crystal & symmetry & case & theory & remark & ΔE$_{f}$ [eV/atom] \\
\hline
CsMgInAs$_{2}$ & No. 12 & - & DFT (PBEsol) & - & -0.50 \\
ordered HfS$_{1.5}$Se$_{0.5}$ & No. 11 & freestanding sheet, layer number N = 1 & PET-OMat-S (machine-learned potential) & doubtful: it includes the strain energy of another functional's geometry & -1.53 \\
CaMgO$_{4}$ & No. 14 & - & DFT-LDA & doubtful: it includes the strain energy of another functional's geometry & -2.13 \\
CaAuCuGe$_{2}$ & No. 119 & - & DFT-LDA & doubtful: it includes the strain energy of another functional's geometry & -0.44 \\
CuGeSiP3 & Cm & - & DFT (r2SCAN) & - & -0.20 \\
Hf$_{2}$Ni$_{2}$Au & No. 127 & - & SCAN+rVV10 & doubtful: it includes the strain energy of another functional's geometry & -0.70 \\
CuAg3Ge2S6 & P1 & - & DFT (PBEsol) & - & -0.25 \\
PbSn$_{3}$SeS$_{3}$ & No. 8 & - & rev-vdW-DF2 & - & -0.57 \\